Computed values

According to PBEsol, cubic perovskite SrNbO3 in Pm-3m (under biaxial strain of -1.5% in the (110) plane) has an electronic density of states near the Fermi level (within about 0.2 eV) of 0.229 states/eV per atom, an E_strain of 5.944 meV atom⁻¹ and an average in-plane stress (tensile positive) of -4.888 GPa.

According to r2SCAN, EuFe2As2 in I4/mmm (remark: doubtful) has an electronic density of states near the Fermi level (within about 0.2 eV) of 0.871 states/eV per atom and a spin polarization P close to the Fermi level of -17.20 %.

At the r2SCAN level, Re3B in Cmcm (uniaxial [100] strain of -2.4%) shows an electronic density of states near the Fermi level (within about 0.2 eV) of 0.518 states/eV per atom.

At the PBEsol level, WMoRu2Co4 in Amm2 shows an electronic density of states near the Fermi level (within about 0.2 eV) of 0.793 states/eV per atom.

According to PBE, NiCuAl4 in P4/mmm has an electronic density of states near the Fermi level (within about 0.2 eV) of 0.366 states/eV per atom.

At the PBE level, CuSc in Cmcm shows an electronic density of states near the Fermi level (within about 0.2 eV) of 0.832 states/eV per atom.

According to RPBE, IrCuAl6 in P-6m2 (at a pressure of 1.5 GPa) has an electronic density of states near the Fermi level (within about 0.2 eV) of 0.334 states/eV per atom.

According to PBE, MgLaHg2 in Fm-3m (uniaxial [110] strain of -1%) has an electronic density of states near the Fermi level (within about 0.2 eV) of 0.496 states/eV per atom, a mean Fermi velocity ⟨v_F⟩ of 7.129 10⁵ m/s, an E_strain of 0.397 meV atom⁻¹ and a uniaxial stress (+ tensile, − compressive) of -0.495 GPa.